Calculated properties

At the DFT-r2SCAN level, TaNbRhIr intermetallic [I-4m2] shows an average interband contribution to Im(ε) in the 800–2500 nm range of 23.